Simulation summary

Lu2FeS4 (I41/amd) by r2SCAN → total magnetic moment per atom 0.00 μB/atom
InVI3 (R3c) by r2SCAN → ΔH_f -0.63 eV per atom
cadmium pyroborate (P-1) by r2SCAN → crystal density 5.14 g/cm3, energy relative to the most stable decomposition products -3 meV per atom, cohesion energy 5.25 eV per atom
CdZn2F6 (R-3) by r2SCAN+rVV10 → G-modulus 22 GPa, Young's modulus E 57 GPa
Mg5Ag (P63/mmc) by r2SCAN → crystal density 2.95 g/cm3, energy relative to the most stable decomposition products 68 meV per atom, cohesion energy 1.93 eV per atom, total DOS at the Fermi energy 0.43 per eV per atom
NaInSn2 (C222_1) by r2SCAN → total magnetic moment per atom 0.00 μB/atom
HfZrIr (I4/mmm) by r2SCAN → ΔH_f -0.64 eV per atom
Eu2Ir2Si (C2/c) by r2SCAN → theoretical electronic band gap 0.00 eV